Computed values

Calculations on BaCuSnO4 (barium copper tin oxide) (I4mm, No. 107) with DFT-PBEsol yield a volume of 13.6 Å³/atom.